* polar orthorhombic (Pca21) HfO2 with Sc on 12.5% of the cation sites and compensating vacancies on 3.12% of the O sites, clamped to the polar phase's (111) plane at 0% biaxial strain, in its own lowest orientation, one quasi-random Hf28Sc4O62 cell: r2SCAN+rVV10 effective coordination of Sc atoms 6.1, average length of bonds to Sc 2.127 Å, effective coordination of Hf atoms 6.6, average length of bonds to Hf 2.126 Å, effective coordination of O atoms 3.4, average length of bonds to O 2.126 Å
* polar orthorhombic (Pca21) ZrO2 with Sc on 12.5% of the cation sites and compensating vacancies on 3.12% of the O sites, (001) film at 0% biaxial strain, one quasi-random Zr28Sc4O62 cell: r2SCAN+rVV10 effective coordination of Sc atoms 6.2, average length of bonds to Sc 2.136 Å, effective coordination of Zr atoms 6.6, average length of bonds to Zr 2.139 Å, effective coordination of O atoms 3.4, average length of bonds to O 2.140 Å
* non-polar orthorhombic (Pbcn) Hf0.5Zr0.5O2 with Sc on 3.12% of the cation sites and F on 1.56% of the anion sites, stress-free, one quasi-random Zr16Hf15ScO63F cell: r2SCAN+rVV10 effective coordination of Sc atoms 5.9, average length of bonds to Sc 2.095 Å, effective coordination of Hf atoms 5.8, average length of bonds to Hf 2.080 Å, effective coordination of Zr atoms 5.8, average length of bonds to Zr 2.095 Å
* P42/nmc tetragonal Hf₀.₅Zr₀.₅O₂ containing 6.25% scandium and 6.25% phosphorus on the metal sites, stress-free, Hf₁₄Zr₁₄Sc₂P₂O₆₄ SQS supercell, one configuration: r2SCAN+rVV10 (remark: the tetragonal cell is distorted, and is tetragonal only on average) effective coordination of Sc atoms 6.4, average length of bonds to Sc 2.156 Å, effective coordination of Hf atoms 6.3, average length of bonds to Hf 2.118 Å, effective coordination of Zr atoms 6.4, average length of bonds to Zr 2.138 Å